The reaction Cl* → Cl(g) (desorption of a radical) at a surface In atom at the trench's edge on otherwise clean InAs(001)-β2(2×4) (a neighbouring As bears nothing, 2.96 nm² cell) was studied in RPBE//r2SCAN+rVV10 (remark: not checked against measurements), where its desorption energy (E_des) equals 2.35 eV.